DFT (r2SCAN) predicts that S at the Σ11 (113)[1-10] symmetric tilt grain boundary of fcc Ag (A = 0.70 nm² per solute) (remark: this method missed its lab check) has a segregation energy from a substitutional site in bulk Ag (negative if bound) (most stable site) of -0.09 eV.
r²SCAN+rVV10 predicts that the reaction PH2C(CH3)3(g) → PHC(CH3)3* + H* (dissociative adsorption; PHC(CH3)3 goes to the In atom and H to the Sb atom) at two bonded surface atoms (bare In and bare Sb) on clean InSb(110) surface (surface cell area 1.80 nm²) (remark: not checked against measurements) has an adsorption energy before reaction (negative if bound) of -1.05 eV and a reaction energy (from the separated reactants to the product) of -0.29 eV.
r²SCAN+rVV10 predicts that the etch step (*O)SiF3 + HF(g) + iPrOH(g) → *OH + CH3(CH(CH3)(OH))(g) + SiF4(g) (HF breaking the last Si-O back bond, with iPrOH as the proton's relay; once the site has reacted with 2 HF) on amorphous SiO2 with 4.1 OH per nm² (at the Si that starts bonded to F at 1.56, F at 1.57, F at 1.57 and O at 1.60 Å, whose 1.60 Å bond breaks, 1.45 nm² cell) (remark: one patch of a glass that a learned potential made; one site of one small amorphous model; the surface is metastable, as it has a lower form) has a length of the new O-H bond in the product of 0.98 Å.
hybrid DFT (HSE06) predicts that an N vacancy with added Cl near the interface of pseudomorphic Al0.25Ga0.75N on GaN(0001) (1.6 Å into the GaN from interface 1, the Ga face, (0001), of GaN against Al0.25Ga0.75N) (remark: one site in one model; shallow levels aren't counted) has a stable charge across the gap of GaN of 2 e.
hybrid DFT (HSE06) gives V_N near the SiO2/Al0.25Ga0.75N interface on the polar faces of Al0.25Ga0.75N (0.7 Å into the Al0.25Ga0.75N from interface 2, the N face, (000-1), of Al0.25Ga0.75N against SiO2, at a site bonded to 1 Al + 2 Ga + 1 Si) (remark: one site in one model; the defect moves or rebonds away from this site; its rebonding leaves an atom further out short of a bond; this method missed its lab check) an isotropic Si-29 hyperfine coupling of the atom with the most spin (charge state +2) of -974.9 MHz.
r²SCAN+rVV10 predicts that CH4 adsorbed on 4H-SiC(000-1), with one H on each top C atom (coverage 1.02 per nm², intact) has a deformation energy of the surface of 0.00 eV, a deformation energy of the adsorbate of 0.00 eV, an interaction energy of the deformed adsorbate and surface of -0.11 eV, a nonlocal dispersion term of the adsorption energy of -0.09 eV, a zero-point energy change on adsorption of 0.02 eV and a highest harmonic wavenumber of the adsorbate of 3146 cm-1.
HISS predicts that Ru on Ge's site in rutile GeO2 (space group P42/mnm) (net spin 3 μB at charge +1 and 2 μB at charge 0) (remark: this method missed its lab check) has a transition level above valence band (+1/0) of 1.24 eV and a transition level below conduction band (+1/0) of 3.80 eV.
LAK with a full core hole on r²SCAN geometries gives the mean spectrum of 64 random O atoms in amorphous In-Ga-Zn-O (In:Ga:Zn = 2:2:1) (no defects, spectrum broadened by 1 eV and calibrated in energy to the experimental ZnO peak) (remark: such values missed their lab check; a learned potential made the glass) an onset of the O K-edge absorption (where the cross-section reaches 0.25 Mb) of 531.87 eV, a centroid of the O K-edge absorption (over 528 to 548 eV) of 538.46 eV and a peak energy of the O K-edge absorption (the only peak) of 534.0 eV.
HISS + one-dimensional multiphonon theory with HSE06 coupling gives Zn_{Ti} in anatase (titanium(IV) oxide) (net magnetization 2 μB (q = +2), 1 μB (q = +1)) (remark: the same atoms are lower as another defect; other routes probably dominate; such values missed their lab check badly, and real capture can be far faster) a direct multiphonon capture cross-section at 300 K (electron capture at charge +2) of 1.1e-21 cm².
hybrid DFT (HSE06) predicts that an N dangling bond (backed by two Si and one Ga) with added H near the interface of Si3N4 on the polar faces of GaN (1.4 Å into the amorphous Si3N4 from interface 1, the Ga face, (0001), of GaN against Si3N4) (remark: one site in one model; the carrier is trapped on other atoms nearby; a lower structure may be missing; a form with H as a separate proton is probably lower; not checked against measurements) has a binding energy (positive if bound) relative to a free H atom (charge 0 before and after) of 4.16 eV and a binding energy (positive if bound) relative to a free H atom (Fermi level at the VBM of GaN) of 4.16 eV.
harmonic transition-state theory on optB88-vdW//rev-vdW-DF2 predicts that the surface reaction MoO2Cl2_ads → MoOCl2_ads + O_ads on Mo(321) with 7.2 × 10¹⁴ cm⁻² of preadsorbed CH3 (1.11 nm² surface supercell) (remark: the same calculation in rev-vdW-DF2 missed its lab check on clean surfaces' barriers; the saddle has no imaginary mode on a rigid slab; the layer rearranges into a higher form than its reference, and a lower one may exist; the search may have missed a lower arrangement of the layer; may be too fast, as any rise to the separated fragments isn't counted) has a log10 of the reaction probability per collision from the gas (300 °C, if the layer doesn't block it) of 0.0.
HSE06 on r²SCAN+rVV10 geometries predicts that wurtzite-structure AlN with 6.25% anion-site occupancy by oxygen and 2.08% charge-compensating metal-site vacancies ((0001) film at +2% biaxial strain, Al47N45O3 cell, lowest unconstrained path found for polarization reversal in 48 formula units) has a calculated band gap (at the transition state) of 4.64 eV.